Relaxed structures from a DFT study of interstitial Ag at the Lomer edge dislocation in Si (Fd-3m)

They can include metastable forms and reference structures, such as a clean host or a free molecule. Learned potentials proposed many of the starting structures, and made any amorphous part.

The defect in the dipole's cell (AgSi560, charge -1), relaxed in r2SCAN:
561
Lattice="19.118 -19.3038 -1.9265 19.1181 19.3038 1.9234 0 0 15.3992" pbc="T T T"
Si 19.205 -17.245 -0.007
Si 21.221 -15.864 -0.007
Si 17.402 -15.83 -0.01
Si 15.894 -11.679 -0.005
Si 19.633 -11.736 -0.006
Si 23.473 -11.733 -0.007
Si 12.125 -11.556 -0.005
Si 25.453 -10.37 -0.008
Si 10.192 -10.292 -0.004
Si 14.05 -10.293 -0.005
Si 17.785 -10.318 -0.005
Si 21.556 -10.343 -0.007
Si 8.275 -6.471 -0.004
Si 12.118 -6.47 -0.005
Si 15.831 -6.307 -0.005
Si 19.536 -6.193 -0.006
Si 23.399 -6.168 -0.007
Si 27.348 -6.039 -0.006
Si 31.275 -6.041 -0.007
Si 10.196 -5.237 -0.005
Si 6.492 -5.022 -0.005
Si 13.902 -5.021 -0.005
Si 17.584 -4.813 -0.005
Si 21.398 -4.802 -0.006
Si 25.29 -4.742 -0.007
Si 33.336 -4.742 -0.007
Si 29.313 -4.576 -0.011
Si 9.008 -1.243 -0.005
Si 11.39 -1.242 -0.004
Si 5.414 -0.764 -0.004
Si 14.984 -0.762 -0.005
Si 1.542 -0.707 -0.005
Si 18.849 -0.707 -0.006
Si 22.716 -0.671 -0.003
Si 35.906 -0.665 -0.006
Si 26.638 -0.546 -0.01
Si 31.972 -0.543 -0.011
Si 18.862 -18.588 1.92
Si 17.586 -14.479 1.919
Si 21.399 -14.494 1.919
Si 19.537 -13.102 1.919
Si 23.4 -13.134 1.919
Si 15.826 -12.994 1.92
Si 10.195 -9.01 1.921
Si 14.052 -9.008 1.92
Si 17.786 -8.981 1.92
Si 21.556 -8.953 1.918
Si 25.451 -8.935 1.916
Si 29.312 -8.926 1.918
Si 8.262 -7.747 1.921
Si 12.127 -7.745 1.92
Si 15.896 -7.62 1.92
Si 19.632 -7.56 1.919
Si 23.475 -7.569 1.918
Si 27.376 -7.487 1.917
Si 10.198 -3.991 1.92
Si 6.587 -3.72 1.92
Si 13.81 -3.718 1.92
Si 17.394 -3.456 1.92
Si 21.212 -3.433 1.919
Si 25.141 -3.348 1.919
Si 33.481 -3.347 1.919
Si 29.308 -3.109 1.941
Si 8.509 -2.476 1.92
Si 11.887 -2.477 1.92
Si 4.99 -2.097 1.921
Si 15.408 -2.096 1.92
Si 19.202 -2.05 1.918
Si 23.054 -2.021 1.925
Si 35.576 -2.018 1.921
Si 27.022 -1.89 1.912
Si 31.599 -1.888 1.915
Si 7.944 1.896 1.92
Si 12.451 1.897 1.92
Si 3.943 2.024 1.92
Si 16.444 2.027 1.919
Si 20.294 2.059 1.918
Si 24.067 2.12 1.911
Si 34.541 2.117 1.909
Si 27.615 2.482 1.892
Si 30.996 2.482 1.895
Si 10.199 3.111 1.92
Si 6.049 3.344 1.92
Si 14.344 3.346 1.92
Si 18.286 3.44 1.918
Si 22.094 3.475 1.915
Si 25.687 3.721 1.918
Si 32.925 3.721 1.918
Si 29.305 3.995 1.916
Si 8.261 7.483 1.919
Si 12.13 7.484 1.919
Si 16.033 7.57 1.919
Si 19.87 7.569 1.919
Si 23.608 7.623 1.919
Si 27.378 7.747 1.919
Si 10.196 8.928 1.919
Si 14.057 8.933 1.918
Si 17.949 8.961 1.919
Si 21.719 8.986 1.919
Si 25.453 9.01 1.92
Si 23.681 12.995 1.919
Si 16.109 13.138 1.92
Si 19.975 13.111 1.919
Si 18.111 14.5 1.919
Si 21.928 14.489 1.92
Si 19.205 -17.245 3.846
Si 21.221 -15.864 3.845
Si 17.402 -15.83 3.848
Si 15.895 -11.679 3.845
Si 19.633 -11.735 3.844
Si 23.474 -11.732 3.843
Si 12.125 -11.556 3.845
Si 25.454 -10.368 3.843
Si 10.192 -10.292 3.846
Si 14.05 -10.293 3.845
Si 17.785 -10.318 3.844
Si 21.557 -10.343 3.844
Si 8.275 -6.471 3.846
Si 12.118 -6.47 3.845
Si 15.831 -6.306 3.845
Si 19.537 -6.192 3.844
Si 23.398 -6.169 3.843
Si 27.347 -6.055 3.844
Si 31.276 -6.056 3.844
Si 10.196 -5.237 3.845
Si 6.492 -5.022 3.845
Si 13.902 -5.02 3.845
Si 17.584 -4.812 3.844
Si 21.401 -4.802 3.844
Si 25.289 -4.742 3.844
Si 33.335 -4.744 3.844
Si 29.314 -4.608 3.844
Si 9.008 -1.244 3.845
Si 11.39 -1.242 3.845
Ag 29.288 -1.131 3.848
Si 5.417 -0.764 3.846
Si 14.981 -0.762 3.844
Si 1.55 -0.707 3.845
Si 18.845 -0.708 3.845
Si 22.689 -0.675 3.844
Si 35.929 -0.667 3.843
Si 26.574 -0.526 3.844
Si 32.032 -0.521 3.843
Si 7.551 0.546 3.845
Si 12.846 0.548 3.845
Si 3.611 0.67 3.846
Si 16.783 0.677 3.844
Si 20.647 0.72 3.844
Si 24.453 0.808 3.845
Si 34.155 0.8 3.843
Si 28.071 1.277 3.844
Si 30.532 1.276 3.844
Si 10.197 4.574 3.845
Si 6.175 4.742 3.845
Si 14.216 4.744 3.845
Si 18.106 4.809 3.845
Si 21.912 4.823 3.845
Si 25.604 5.021 3.844
Si 33.013 5.023 3.844
Si 29.308 5.237 3.844
Si 8.236 6.037 3.845
Si 12.157 6.039 3.845
Si 16.107 6.171 3.845
Si 19.965 6.205 3.845
Si 23.673 6.308 3.844
Si 27.386 6.471 3.844
Si 31.23 6.472 3.844
Si 21.721 10.322 3.844
Si 25.455 10.295 3.844
Si 14.056 10.369 3.842
Si 17.951 10.351 3.845
Si 16.033 11.736 3.844
Si 19.876 11.744 3.844
Si 23.611 11.682 3.844
Si 12.133 11.815 3.842
Si 22.12 15.846 3.844
Si 18.297 15.87 3.845
Si 20.312 17.253 3.844
Si 29.308 -3.112 5.749
Si 18.851 -18.59 5.77
Si 17.587 -14.477 5.773
Si 21.4 -14.493 5.77
Si 19.538 -13.101 5.771
Si 23.401 -13.134 5.769
Si 15.827 -12.992 5.77
Si 10.195 -9.011 5.771
Si 14.052 -9.008 5.77
Si 17.786 -8.981 5.769
Si 21.557 -8.953 5.769
Si 25.451 -8.935 5.771
Si 29.312 -8.926 5.77
Si 8.262 -7.747 5.771
Si 12.127 -7.746 5.77
Si 15.896 -7.62 5.77
Si 19.632 -7.56 5.769
Si 23.475 -7.569 5.769
Si 27.376 -7.488 5.771
Si 10.198 -3.991 5.77
Si 6.587 -3.72 5.771
Si 13.811 -3.719 5.77
Si 17.394 -3.456 5.768
Si 21.213 -3.433 5.769
Si 25.142 -3.347 5.768
Si 33.48 -3.346 5.769
Si 8.509 -2.476 5.77
Si 11.887 -2.477 5.771
Si 4.99 -2.097 5.771
Si 15.408 -2.096 5.769
Si 19.203 -2.05 5.771
Si 23.055 -2.022 5.763
Si 35.576 -2.017 5.766
Si 27.024 -1.889 5.775
Si 31.597 -1.888 5.771
Si 7.944 1.896 5.77
Si 12.451 1.897 5.77
Si 3.944 2.024 5.771
Si 16.444 2.027 5.77
Si 20.294 2.059 5.771
Si 24.067 2.12 5.778
Si 34.541 2.117 5.776
Si 27.615 2.482 5.795
Si 30.996 2.482 5.794
Si 10.198 3.112 5.77
Si 6.049 3.344 5.77
Si 14.343 3.346 5.771
Si 18.285 3.44 5.772
Si 22.094 3.475 5.775
Si 25.687 3.72 5.77
Si 32.925 3.721 5.769
Si 29.305 3.995 5.772
Si 8.261 7.484 5.77
Si 12.13 7.484 5.77
Si 16.032 7.572 5.77
Si 19.87 7.569 5.771
Si 23.608 7.623 5.769
Si 27.378 7.747 5.769
Si 10.196 8.928 5.77
Si 14.056 8.936 5.77
Si 17.949 8.962 5.771
Si 21.719 8.986 5.769
Si 25.453 9.01 5.769
Si 23.681 12.996 5.769
Si 16.109 13.137 5.77
Si 19.975 13.111 5.77
Si 18.111 14.5 5.77
Si 21.928 14.489 5.769
Si 19.201 -17.246 7.695
Si 21.219 -15.865 7.694
Si 17.395 -15.836 7.695
Si 15.895 -11.679 7.695
Si 19.634 -11.734 7.695
Si 23.473 -11.732 7.694
Si 12.126 -11.556 7.696
Si 25.453 -10.37 7.695
Si 10.192 -10.292 7.695
Si 14.05 -10.292 7.695
Si 17.785 -10.317 7.695
Si 21.557 -10.342 7.694
Si 8.275 -6.471 7.696
Si 12.118 -6.47 7.695
Si 15.831 -6.307 7.695
Si 19.536 -6.192 7.693
Si 23.399 -6.167 7.693
Si 27.347 -6.04 7.694
Si 31.275 -6.041 7.696
Si 10.196 -5.237 7.695
Si 6.492 -5.022 7.695
Si 13.902 -5.021 7.695
Si 17.584 -4.813 7.693
Si 21.399 -4.802 7.693
Si 25.291 -4.742 7.694
Si 33.335 -4.741 7.695
Si 29.313 -4.578 7.701
Si 9.008 -1.243 7.695
Si 11.39 -1.242 7.696
Si 5.414 -0.764 7.696
Si 14.984 -0.762 7.694
Si 1.543 -0.707 7.696
Si 18.85 -0.708 7.695
Si 22.716 -0.672 7.691
Si 35.906 -0.665 7.693
Si 26.638 -0.547 7.698
Si 31.972 -0.543 7.697
Si 7.55 0.546 7.695
Si 12.848 0.548 7.695
Si 3.607 0.67 7.696
Si 16.787 0.678 7.695
Si 20.657 0.716 7.694
Si 24.508 0.782 7.696
Si 34.105 0.777 7.694
Si 28.114 1.228 7.703
Si 30.497 1.231 7.703
Si 10.197 4.574 7.696
Si 6.175 4.742 7.695
Si 14.216 4.744 7.696
Si 18.104 4.81 7.696
Si 21.91 4.825 7.7
Si 25.601 5.024 7.695
Si 33.016 5.024 7.694
Si 29.309 5.242 7.697
Si 8.236 6.037 7.695
Si 12.157 6.039 7.696
Si 16.106 6.173 7.696
Si 19.963 6.206 7.698
Si 23.671 6.311 7.695
Si 27.385 6.473 7.695
Si 31.232 6.473 7.694
Si 21.721 10.322 7.694
Si 25.456 10.295 7.694
Si 14.056 10.369 7.699
Si 17.95 10.352 7.696
Si 16.033 11.737 7.696
Si 19.876 11.743 7.695
Si 23.612 11.682 7.694
Si 12.133 11.815 7.699
Si 22.12 15.846 7.694
Si 18.297 15.871 7.694
Si 20.312 17.254 7.695
Si 18.85 -18.591 9.619
Si 17.584 -14.48 9.619
Si 21.398 -14.494 9.619
Si 19.536 -13.103 9.618
Si 23.399 -13.135 9.618
Si 15.826 -12.993 9.62
Si 10.195 -9.011 9.62
Si 14.052 -9.007 9.62
Si 17.786 -8.981 9.619
Si 21.557 -8.952 9.619
Si 25.452 -8.934 9.619
Si 29.313 -8.923 9.619
Si 8.262 -7.747 9.62
Si 12.127 -7.745 9.62
Si 15.896 -7.62 9.62
Si 19.632 -7.56 9.619
Si 23.475 -7.567 9.618
Si 27.376 -7.481 9.619
Si 10.198 -3.991 9.62
Si 6.586 -3.72 9.62
Si 13.811 -3.718 9.62
Si 17.395 -3.457 9.618
Si 21.217 -3.432 9.618
Si 25.161 -3.342 9.617
Si 33.461 -3.34 9.618
Si 29.308 -3.107 9.621
Si 8.509 -2.477 9.62
Si 11.887 -2.477 9.62
Si 4.988 -2.098 9.621
Si 15.409 -2.096 9.619
Si 19.205 -2.051 9.619
Si 23.061 -2.021 9.618
Si 35.567 -2.018 9.618
Si 27.055 -1.896 9.617
Si 31.565 -1.895 9.618
Si 7.944 1.896 9.62
Si 12.452 1.897 9.62
Si 3.942 2.023 9.62
Si 16.445 2.027 9.62
Si 20.298 2.057 9.618
Si 24.084 2.107 9.622
Si 34.527 2.106 9.619
Si 27.617 2.476 9.62
Si 30.998 2.476 9.621
Si 10.199 3.111 9.62
Si 6.049 3.344 9.62
Si 14.344 3.347 9.621
Si 18.288 3.439 9.62
Si 22.103 3.468 9.623
Si 25.692 3.719 9.618
Si 32.922 3.721 9.618
Si 29.307 3.989 9.618
Si 8.261 7.483 9.621
Si 12.129 7.484 9.621
Si 16.032 7.572 9.622
Si 19.868 7.572 9.621
Si 23.608 7.624 9.62
Si 27.377 7.748 9.62
Si 10.196 8.928 9.621
Si 14.057 8.934 9.623
Si 17.947 8.963 9.621
Si 21.718 8.986 9.62
Si 25.453 9.01 9.619
Si 23.681 12.996 9.619
Si 16.108 13.139 9.621
Si 19.975 13.111 9.62
Si 18.111 14.5 9.619
Si 21.928 14.489 9.619
Si 19.201 -17.247 11.544
Si 21.218 -15.865 11.543
Si 17.395 -15.836 11.541
Si 15.895 -11.679 11.544
Si 19.633 -11.735 11.542
Si 23.473 -11.732 11.543
Si 12.126 -11.556 11.544
Si 25.453 -10.37 11.543
Si 10.192 -10.292 11.545
Si 14.05 -10.292 11.544
Si 17.785 -10.317 11.544
Si 21.557 -10.343 11.542
Si 8.275 -6.471 11.545
Si 12.118 -6.47 11.545
Si 15.831 -6.307 11.545
Si 19.536 -6.192 11.543
Si 23.399 -6.166 11.543
Si 27.35 -6.037 11.544
Si 31.271 -6.036 11.544
Si 10.196 -5.237 11.545
Si 6.491 -5.022 11.545
Si 13.902 -5.02 11.545
Si 17.584 -4.812 11.544
Si 21.399 -4.802 11.543
Si 25.29 -4.739 11.543
Si 33.333 -4.739 11.544
Si 29.311 -4.573 11.544
Si 9.008 -1.243 11.545
Si 11.39 -1.242 11.545
Si 5.413 -0.764 11.545
Si 14.984 -0.762 11.544
Si 1.541 -0.707 11.545
Si 18.85 -0.708 11.544
Si 22.716 -0.671 11.543
Si 35.904 -0.665 11.543
Si 26.654 -0.547 11.543
Si 31.961 -0.543 11.543
Si 7.549 0.545 11.545
Si 12.848 0.548 11.545
Si 3.606 0.67 11.545
Si 16.788 0.677 11.544
Si 20.656 0.717 11.544
Si 24.517 0.771 11.544
Si 34.099 0.77 11.542
Si 28.115 1.24 11.543
Si 30.499 1.241 11.544
Si 10.197 4.573 11.545
Si 6.174 4.742 11.545
Si 14.216 4.745 11.545
Si 18.106 4.808 11.545
Si 21.912 4.824 11.544
Si 25.603 5.022 11.543
Si 33.015 5.023 11.543
Si 29.309 5.236 11.543
Si 8.236 6.036 11.545
Si 12.157 6.04 11.545
Si 16.109 6.17 11.545
Si 19.964 6.205 11.545
Si 23.673 6.309 11.544
Si 27.387 6.47 11.544
Si 31.23 6.471 11.543
Si 21.72 10.323 11.544
Si 25.455 10.296 11.544
Si 14.055 10.37 11.547
Si 17.949 10.353 11.546
Si 16.032 11.738 11.546
Si 19.875 11.744 11.545
Si 23.611 11.683 11.544
Si 12.133 11.822 11.546
Si 22.118 15.846 11.544
Si 18.291 15.871 11.545
Si 20.308 17.253 11.544
Si 18.851 -18.59 13.469
Si 17.587 -14.478 13.464
Si 21.399 -14.494 13.468
Si 19.537 -13.101 13.466
Si 23.4 -13.135 13.467
Si 15.827 -12.992 13.469
Si 10.195 -9.011 13.47
Si 14.052 -9.008 13.469
Si 17.786 -8.981 13.469
Si 21.556 -8.953 13.467
Si 25.452 -8.934 13.468
Si 29.312 -8.923 13.468
Si 8.262 -7.747 13.47
Si 12.127 -7.746 13.47
Si 15.896 -7.621 13.469
Si 19.632 -7.56 13.468
Si 23.474 -7.568 13.468
Si 27.376 -7.481 13.469
Si 10.198 -3.991 13.47
Si 6.586 -3.72 13.47
Si 13.811 -3.718 13.47
Si 17.395 -3.456 13.469
Si 21.217 -3.432 13.469
Si 25.161 -3.342 13.469
Si 33.461 -3.34 13.47
Si 29.308 -3.107 13.467
Si 8.509 -2.476 13.469
Si 11.887 -2.477 13.47
Si 4.988 -2.097 13.47
Si 15.409 -2.096 13.469
Si 19.205 -2.05 13.469
Si 23.06 -2.021 13.469
Si 35.567 -2.018 13.468
Si 27.054 -1.896 13.47
Si 31.565 -1.895 13.469
Si 7.944 1.896 13.47
Si 12.452 1.897 13.47
Si 3.942 2.023 13.47
Si 16.445 2.028 13.469
Si 20.298 2.057 13.469
Si 24.083 2.107 13.466
Si 34.528 2.106 13.465
Si 27.617 2.475 13.466
Si 30.998 2.476 13.468
Si 10.199 3.11 13.47
Si 6.048 3.344 13.469
Si 14.345 3.347 13.469
Si 18.289 3.439 13.47
Si 22.103 3.468 13.466
Si 25.692 3.719 13.469
Si 32.922 3.72 13.469
Si 29.307 3.989 13.469
Si 8.261 7.484 13.47
Si 12.13 7.485 13.47
Si 16.033 7.57 13.469
Si 19.868 7.571 13.468
Si 23.608 7.624 13.468
Si 27.377 7.747 13.468
Si 10.196 8.929 13.47
Si 14.058 8.932 13.469
Si 17.948 8.962 13.469
Si 21.718 8.986 13.468
Si 25.453 9.01 13.468
Si 23.681 12.996 13.469
Si 16.107 13.14 13.47
Si 19.974 13.111 13.47
Si 18.109 14.5 13.469
Si 21.927 14.489 13.469
Si 7.549 0.546 15.395
Si 12.848 0.548 15.394
Si 3.607 0.67 15.395
Si 16.787 0.678 15.393
Si 20.656 0.716 15.394
Si 24.508 0.782 15.392
Si 34.105 0.777 15.39
Si 28.114 1.229 15.384
Si 30.497 1.231 15.385
Si 10.197 4.573 15.394
Si 6.175 4.742 15.394
Si 14.216 4.744 15.394
Si 18.105 4.809 15.393
Si 21.91 4.825 15.389
Si 25.601 5.023 15.392
Si 33.016 5.024 15.392
Si 29.309 5.242 15.39
Si 8.237 6.037 15.394
Si 12.157 6.039 15.394
Si 16.108 6.171 15.393
Si 19.963 6.205 15.391
Si 23.671 6.311 15.393
Si 27.385 6.472 15.393
Si 31.232 6.473 15.393
Si 21.721 10.322 15.393
Si 25.455 10.294 15.394
Si 14.055 10.369 15.393
Si 17.95 10.352 15.394
Si 16.033 11.737 15.394
Si 19.876 11.743 15.394
Si 23.611 11.682 15.393
Si 12.133 11.821 15.394
Si 22.118 15.846 15.394
Si 18.291 15.871 15.394
Si 20.308 17.253 15.394
